With r²SCAN+U, we obtain for AcMn2SnO6 (No. 1) an energy separation to the next valence band of the same spin of 0.13 eV.